DFT results

Calculations on monoclinic (P21/c) HfO2 with Sr on 6.25% of the cation sites and Ta on 12.5% of the cation sites (stress-free, one quasi-random Hf26Ta4Sr2O64 cell) with r2SCAN+rVV10 yield a ⟨Z*⟩ of Ta of 6.09 e, a ⟨Z*⟩ of Hf of 5.18 e, a ⟨Z*⟩ of Sr of 2.62 e and a ⟨Z*⟩ of O of -2.57 e.